DFT results

crystal  symmetry  method  result
Sc2NiGe  Pmn21  DFT-PBE  ρ 5.08 g cm⁻³; energy relative to competing phases 48 meV per atom; cohesion energy 4.87 eV atom⁻¹; total DOS at the Fermi energy 0.30 per eV per atom
Gd2AsF3  P-3m1  DFT (r2SCAN)  ρ 7.87 g cm⁻³; energy relative to competing phases 132 meV per atom; cohesion energy 5.65 eV atom⁻¹
triclinic Cd$_{3}$GaSb$_{3}$  P$\bar{1}$  r2SCAN+rVV10  ρ 6.13 g cm⁻³; energy relative to competing phases 83 meV per atom; cohesion energy 2.22 eV atom⁻¹; total DOS at the Fermi energy 0.08 per eV per atom
orthorhombic TaNbOs  Cmmm  DFT (r2SCAN)  ρ 15.56 g cm⁻³; cohesion energy 7.79 eV atom⁻¹